Computed values

1. oxygen vacancy in amorphous InGaZnO4 (cooling rate 270 K/ps), S4 (168-atom structural model): DD-PBE0 (remark: a learned potential made the glass; not checked against measurements) +2/0 transition level depth below the conduction band edge, from the global-minimum site of each charge state -0.03 eV